compound, symmetry, theory, max abs(m) in Ag atomic spheres [μB]
TiAg2F8, P-3m1, DFT-HSE06, 0.58